DFT results

## InAlCuO₄ in R3m, rhombohedral
DFT (PBE) results
lowest optical phonon at the zone centre (negative if imaginary): 96.42 cm⁻¹